DFT results

Q: What does r2SCAN+rVV10 give for the reaction CH3* + H* → CH4(g) (recombinative desorption) at two neighbouring top atoms (Al-CH3 and Ga-H) on GaN(0001) surface with spectator H adatoms away from the reaction site (H on 3 of every 4 surface atoms, 1.05 nm² slab cell)?
A: The transition-state interatomic distance of the C–H bond made in the reaction is 1.38 Å, the TS bond length of the Al–C bond that is cleaved is 2.13 Å, the TS bond length of the Ga–H bond that is cleaved is 1.93 Å and the lower bound on ν‡ (imaginary mode, absolute value) is 1091 cm^-1.

Q: What does a mean-field microkinetic model on RPBE//rev-vdW-DF2 (worse than guessing on published processes) give for thermal ALD of copper on Cu(111) with [CuCl]3 as the precursor and O₂ as the co-reactant (doses: 10 Pa for 2 s then 100 Pa for 10 s, with 5 s purges) (remark: this model missed its lab check; growth may be false or begin too cold, as the functionals may put it too far downhill; saturation is unsure, as dense layers rebuild the surface; no growth of Cu, with solid Cu2O favoured; that may be false, as this functional puts deposition too far uphill)?
A: The net growth per cycle (GPC) of Cu at 100 °C is 0.00 atoms/nm², the net growth per cycle (GPC) of Cu at 200 °C is 0.00 atoms/nm², the net growth per cycle (GPC) of Cu at 300 °C is 0.00 atoms/nm² and the net growth per cycle (GPC) of Cu at 400 °C is 0.00 atoms/nm².

Task: estimate the r²SCAN result for the 90° Shockley partial dislocation in zinc telluride (F4̄3m, cubic) (b = 1/6⟨112⟩, line direction ⟨110⟩, slip plane (111), lowest-energy core found, periodic dislocation dipole, core separation 20 Å) (remark: not checked against measurements; the cell has little or no gap, so it may not be converged).
Answer: smallest bond angle in the tellurium-core dislocation structure 98 degrees and upper limit of the bond-angle range at the Te core 120 degrees

Q: What does optB88-vdW//r2SCAN+rVV10 give for the reaction HfCl4 → HfCl3* + Cl* at a full inhibitor layer of acetic acid (bound by AcOH → C2H3O2* + ½ H2; 7.4 per nm²), less one molecule per cell, on clean W(110) (slab cell with a surface area of 1.48 nm²) (remark: not checked against measurements; the inhibitors move aside, over an unknown barrier)?
A: The transition-state energy relative to the separated reactants is 1.92 eV, the barrier height measured from the adsorbed state is 2.39 eV, the ΔETS, inhibited minus uninhibited surface, each at its best site is 4.36 eV and the E(adsorbed products) − E(separated reactants) is 0.75 eV.